Computed values

When CHfNNb (Pmma) is calculated with HSE06 hybrid DFT, the calculated E_gap is 0.00 eV.
We ran HSE06 hybrid DFT on moganite (silica) ((100)-plane biaxial strain: -1.5%) and found that its calculated E_gap is 7.70 eV. Experiment gives unstrained SiO2 (phase not stated) a band gap of 9.0 eV (indirect).
When AsB5PSb3 (R3m) ((10-10)-plane biaxial strain: -1.5%) is calculated with HSE06 hybrid DFT, the lowest zone-center optical phonon frequency (negative if imaginary) is 74.03 1/cm.
We ran PBE0-1/3 on Ag2Au2InLa (Imm2) (remark: doubtful: it includes the strain energy of another functional's geometry) and found that its alloy formation enthalpy from the F-43m parent compounds LaAg4In and LaAu4In is -27.44 meV/atom.
When LaPtSn (P-6m2) ((11-20)-plane biaxial strain: -3.6%) is calculated with HSE06 hybrid DFT (remark: doubtful), the energy relative to the unstrained structure is 21.36 meV/atom.
We ran HSE06+D3(BJ) on In2Ga2SeS2Te (Cm) and found that its CBM effective mass is 0.17 mₑ.
When OZr2 (P-3m1) is calculated with DFT-LDA, the volume per atom is 15.3 Å^3/atom.
When quaternary Heusler CoMnNiSn ((001)-plane biaxial strain: -0.5%) is calculated with MACE-MPA-0 (machine-learned potential), the volume per atom is 13.7 Å^3/atom.
When Hg4MgS4Se (R3m) ((0001)-plane biaxial strain: +0.8%) is calculated with r2SCAN meta-GGA (remark: without LO-TO splitting), the highest-frequency Γ mode without LO–TO splitting is 351 1/cm.
We ran HSE06 hybrid DFT on cubic perovskite BaMoO3 (+1% uniaxial deformation along [001], cell otherwise fixed) and found that its lowest zone-center optical phonon frequency (negative if imaginary) is 139.7 1/cm.
We ran HSE06 hybrid DFT on Ag2La2O5 (C2/m) (pressurized to 8 GPa) and found that its electronic DOS in a window of about ±0.2 eV centered on the Fermi energy is 0.188 states/eV per atom.
We ran r2SCAN meta-GGA on InN7Sc5Y (R3m) and found that its volume per atom is 12.0 Å^3/atom.